* Zn-Zr co-doped h-BN-like GaN (4.17% Zn, 4.17% Zr of cation sites), constrained to be planar, stress-free, one quasi-random Ga44Zn2Zr2N48 cell: r²SCAN+rVV10 volume per cation site 22.53 Å³, c/a ratio 1.417
* Hf0.5Zr0.5O2 in the polar orthorhombic Pca2_1 structure with La replacing 6.25% and Al replacing 6.25% of the cations, charge-balanced by vacancies on 3.12% of the O sites, stress-free, one quasi-random Hf14Zr14La2Al2O62 cell, uniform polarization reversal with the polar and spacer layers swapping roles: r²SCAN+rVV10 (remark: the polar phase is strongly distorted; includes an atom's hop to another site) volume per cation site (at the transition state) 33.96 Å³, computed band gap (at the transition state) 4.2 eV
* polar orthorhombic (Pca21) Hf0.5Zr0.5O2 with Al on 6.25% of the cation sites and compensating vacancies on 1.56% of the O sites, clamped to the polar phase's (111) plane at -2% biaxial strain, in its own lowest orientation, one quasi-random Hf15Zr15Al2O63 cell: r²SCAN+rVV10 (remark: the best-oriented polar phase is strongly distorted) volume per cation site 33.00 Å³, mean in-plane stress (positive if tensile) -3.9 GPa
* polar orthorhombic (Pca21) HfO2 with Nb on 6.25% of the cation sites and N on 3.12% of the anion sites, stress-free, one quasi-random Hf30Nb2O62N2 cell, uniform polarization reversal with the polar and spacer layers swapping roles: r²SCAN+rVV10 volume per cation site (at the transition state) 35.06 Å³, computed band gap (at the transition state) 3.8 eV